Cs2ZnCl2F3 (Cmmm) | GGA-PBEsol (remark: doubtful: the cell and its end members may not have kept one structure) | formation energy referenced to the P4/mmm phases of Cs2ZnF5 and Cs2ZnCl5: -39.39 meV per atom